First-principles data

the reaction Al(CH3)* → Al* + CH3* on Ru(0001); harmonic transition-state theory on RPBE//rev-vdW-DF2; lg(k_fwd/s⁻¹) at 200 °C -1.0; lg(k_fwd/s⁻¹) at 300 °C 1.2; lg(k_fwd/s⁻¹) at 400 °C 2.7; common logarithm of the rate constant of the back reaction in s⁻¹ per site, at 300 °C and unit coverages 8.6
the reaction CH2NH2* → CHNH2* + H* on Hf/N-terminated HfN(100); harmonic transition-state theory on optB88-vdW//rev-vdW-DF2 (remark: the same calculation in rev-vdW-DF2 missed its lab check on barriers; the program warned about an electronic state); lg(k_fwd/s⁻¹) at 200 °C -1.2; lg(k_fwd/s⁻¹) at 300 °C 1.4; lg(k_fwd/s⁻¹) at 400 °C 3.3; common logarithm of the rate constant of the back reaction in s⁻¹ per site, at 300 °C and unit coverages 8.9
elementary step Ta(NH2)F5* → Ta(NH)F5* + H* on the N-terminated (10-11) surface of ε-phase TaN; harmonic transition-state theory on optB88-vdW//rev-vdW-DF2 (remark: the same calculation in rev-vdW-DF2 missed its lab check on barriers; a bond is so stretched that an adsorbate may be little more than its pieces; the barrier may be far too high, as the path may not begin at the reactant's lowest pose; further bonds break past the saddle); lg(k_fwd/s⁻¹) at 200 °C -2.9; lg(k_fwd/s⁻¹) at 300 °C 0.1; lg(k_fwd/s⁻¹) at 400 °C 2.2
CH3CH2I(ads) → CH2CH2I(ads) + H(ads) on Mo(110) at a CH2CHCH2 precoverage of 2.7 nm⁻², lateral cell area: 1.12 nm²; harmonic transition-state theory on r2SCAN+rVV10//rev-vdW-DF2 (remark: the same calculation in rev-vdW-DF2 missed its lab check on clean surfaces' barriers; the barrier may be too high, as the path starts above the reactants' lowest state; the saddle is mainly another motion than the bond's breaking; further bonds break past the saddle); lg(k_fwd/s⁻¹) at 200 °C 9.0; lg(k_fwd/s⁻¹) at 300 °C 9.6; lg(k_fwd/s⁻¹) at 400 °C 10.0; common logarithm of the rate constant of the back reaction in s⁻¹ per site, at 300 °C and unit coverages 9.3